RuRh (space group P-3m1), +2% uniaxial strain along [11-20] by MACE-MPA-0 (machine-learned potential) -> cell volume per atom 14.1 Å3/atom